{"compound": "a-InGaZnO4 obtained at a quenching rate of 270 K ps⁻¹", "system": "O atom (neighbours Ga at 1.85 Å (which has 4 O), In at 2.11 Å (5 O), In at 2.21 Å (6 O); 2.43 Å from the defect) at interstitial H (charge 0; as H on metal; nearest metals Zn at 1.7 Å, In at 2.1 Å, Ga at 2.7 Å, Zn at 2.8 Å and Ga at 3.0 Å)", "method": "LAK on r2SCAN geometries", "remark": "a learned potential made the glass; the structure isn't a minimum in HSE06; this form is never the stable one in HSE06", "s-orbital spin population in the atom's PAW sphere [electrons]": 0.004, "p-projected spin density integrated over the atomic PAW sphere [electrons]": 0.145}
{"compound": "amorphous gallium zinc oxide with an atomic Ga:Zn ratio of 1:1", "system": "Ga atom (neighbours O at 1.81, 1.82 and 1.90 Å; nearest metal Zn at 2.72 Å; 1.73 Å from the defect) with the most spin in its sphere at an O vacancy holding one H (charge 0; as H on metal; the missing O was bonded to 2 Ga and 2 Zn; nearest metals Ga at 1.6 Å, Ga at 1.7 Å, Zn at 2.1 Å, Zn at 2.4 Å and Zn at 2.9 Å)", "method": "LAK on r2SCAN geometries", "remark": "a learned potential made the glass; this form is never the stable one in HSE06", "s-orbital spin population in the atom's PAW sphere [electrons]": 0.041, "p-projected spin density integrated over the atomic PAW sphere [electrons]": 0.053, "n_d↑ − n_d↓ in the atom's PAW sphere [electrons]": 0.012}
{"compound": "amorphous In-Ga-Zn oxide (In:Ga:Zn = 1:3:6)", "system": "O atom (neighbours Ga at 1.78 Å (which has 3 O), Ga at 1.79 Å (4 O), Zn at 2.25 Å (5 O); 2.64 Å from the defect) at an O vacancy (charge +1; the missing O was bonded to 1 Ga and 3 Zn; nearest metals Ga at 1.8 Å, Zn at 1.9 Å, Zn at 2.1 Å, Zn at 2.6 Å and Zn at 3.3 Å)", "method": "LAK on r2SCAN geometries", "remark": "a learned potential made the glass; this form is never the stable one in HSE06", "s-orbital spin population in the atom's PAW sphere [electrons]": 0.006, "p-projected spin density integrated over the atomic PAW sphere [electrons]": 0.059}
{"compound": "amorphous Ga-Zn oxide (Ga:Zn = 5:1)", "system": "H atom (nearest O at 0.989 and 2.92 Å; its O has Ga at 1.90 Å (which has 5 O), Ga at 1.96 Å (4 O)) at an O vacancy holding two H (charge +1; as one H on metal and a hydroxyl; the missing O was bonded to 3 Ga; nearest metals Ga at 1.8 Å, Ga at 1.9 Å, Ga at 2.3 Å, Zn at 2.8 Å and Ga at 3.0 Å)", "method": "LAK on r2SCAN geometries", "remark": "a learned potential made the glass; this form is never the stable one in HSE06", "s-orbital spin population in the atom's PAW sphere [electrons]": -0.004}
{"compound": "amorphous In-Ga-Zn-O (In:Ga:Zn = 1:3:2)", "system": "Ga atom (neighbours O at 1.83, 1.84, 1.90 and 1.91 Å; nearest metal Zn at 2.97 Å; 2.79 Å from the defect) at interstitial H (charge 0; as H on metal; nearest metals Zn at 1.8 Å, Ga at 1.9 Å, Ga at 2.8 Å, Ga at 2.8 Å and Zn at 3.1 Å)", "method": "HSE06 on r2SCAN geometries", "remark": "a learned potential made the glass; this form is never the stable one in HSE06", "s-orbital spin population in the atom's PAW sphere [electrons]": -0.002, "p-projected spin density integrated over the atomic PAW sphere [electrons]": -0.003, "n_d↑ − n_d↓ in the atom's PAW sphere [electrons]": 0.000}
{"compound": "amorphous In-Ga-Zn-O (In:Ga:Zn = 1:2:1)", "system": "Ga atom (neighbours O at 1.82, 1.87, 1.90 and 1.93 Å; nearest metal Zn at 3.20 Å; 2.46 Å from the defect) at interstitial H (charge 0; as H on metal; nearest metals Zn at 1.8 Å, Ga at 2.5 Å, Ga at 2.9 Å, Ga at 3.0 Å and Ga at 3.1 Å)", "method": "HSE06 on r2SCAN geometries", "remark": "a learned potential made the glass; this form is never the stable one in HSE06", "s-orbital spin population in the atom's PAW sphere [electrons]": -0.003, "p-projected spin density integrated over the atomic PAW sphere [electrons]": -0.004, "n_d↑ − n_d↓ in the atom's PAW sphere [electrons]": 0.000}
{"compound": "Ga2O3 in the amorphous phase", "system": "Ga atom (neighbours O at 1.85, 1.87, 1.95 and 1.96 Å; H at 2.00 Å; nearest metal Ga at 3.12 Å; 1.83 Å from the defect) at an O vacancy holding one H (charge 0; as H on metal; the missing O was bonded to 3 Ga; nearest metals Ga at 1.8 Å, Ga at 2.0 Å, Ga at 2.6 Å, Ga at 2.7 Å and Ga at 3.0 Å)", "method": "HSE06 on r2SCAN geometries", "remark": "a learned potential made the glass; it may ionize in a larger cell; this form is never the stable one in HSE06", "s-orbital spin population in the atom's PAW sphere [electrons]": 0.014, "p-projected spin density integrated over the atomic PAW sphere [electrons]": 0.009, "n_d↑ − n_d↓ in the atom's PAW sphere [electrons]": 0.001}
{"compound": "amorphous In-Ga-Zn-O (In:Ga:Zn = 2:3:1)", "system": "O atom (neighbours Zn at 2.00 Å (which has 4 O), In at 2.19 Å (6 O), In at 2.23 Å (4 O), In at 2.25 Å (6 O); 3.45 Å from the defect) at an O vacancy (charge +1; the missing O was bonded to 1 In, 1 Ga and 1 Zn; nearest metals In at 1.9 Å, Zn at 2.3 Å, Ga at 2.6 Å, In at 3.0 Å and In at 3.2 Å)", "method": "DFT (r2SCAN)", "remark": "a learned potential made the glass; this form is never the stable one in HSE06", "s-orbital spin population in the atom's PAW sphere [electrons]": 0.006, "p-projected spin density integrated over the atomic PAW sphere [electrons]": 0.040}
{"compound": "amorphous In-Ga-Zn-O (In:Ga:Zn = 3:1:1)", "system": "In atom (neighbours O at 2.11, 2.13, 2.15 and 2.21 Å; nearest metal Zn at 2.98 Å; 2.12 Å from the defect) at an O vacancy (charge +1; the missing O was bonded to 3 In; nearest metals In at 1.9 Å, In at 2.1 Å, In at 2.7 Å, Zn at 3.2 Å and In at 3.6 Å)", "method": "LAK on r2SCAN geometries", "remark": "a learned potential made the glass; this form is never the stable one in HSE06", "s-orbital spin population in the atom's PAW sphere [electrons]": 0.055, "p-projected spin density integrated over the atomic PAW sphere [electrons]": 0.074, "n_d↑ − n_d↓ in the atom's PAW sphere [electrons]": 0.007}
{"compound": "amorphous In-Ga-Zn oxide (In:Ga:Zn = 1:1:2)", "system": "In atom (neighbours O at 2.02, 2.05, 2.10, 2.13 and 2.33 Å; nearest metal Ga at 3.04 Å; 5.16 Å from the defect) at an O vacancy (charge +1; the missing O was bonded to 1 In, 1 Ga and 2 Zn; nearest metals Zn at 1.8 Å, In at 2.0 Å, Zn at 2.3 Å, Ga at 2.5 Å and Zn at 3.2 Å)", "method": "LAK on r2SCAN geometries", "remark": "a learned potential made the glass; it may ionize in a larger cell; this form is never the stable one in HSE06", "s-orbital spin population in the atom's PAW sphere [electrons]": 0.003, "p-projected spin density integrated over the atomic PAW sphere [electrons]": 0.001, "n_d↑ − n_d↓ in the atom's PAW sphere [electrons]": 0.001}